Computed values

Calculations on InIrO₄ in No. 14 (share: 10) with HSE06 with 10% exact exchange yield a HSE06 band gap with 10% exact exchange of 0.00 eV.